Calculated properties

1. Ge1 Rh3 Y2 in R-3m, no. 166, La-for-Y substitution, 1 of 8 replaced: rMS-RPBEl near-Fermi-level density of states (DOS, window half-width ≈ 0.4 eV) 0.515 states/eV per atom